At the r2SCAN+rVV10 level, wurtzite GaN alloyed with Mg and Nb at 4.17% and 2.08% of the cation sites, respectively (fully relaxed, single Ga45Mg2NbN48 SQS) (remark: not checked against measurements) shows a static dielectric constant perpendicular to c at fixed strain of 9.82 and a c-axis static dielectric constant, strain-clamped of 11.03.
At the r2SCAN+rVV10 level, wurtzite AlN with Sr on 8.33% of the cation sites and Hf on 8.33% of the cation sites (stress-free, one quasi-random Al40Sr4Hf4N48 cell) shows a static dielectric constant perpendicular to c at fixed strain of 9.10 and a c-axis static dielectric constant, strain-clamped of 11.47.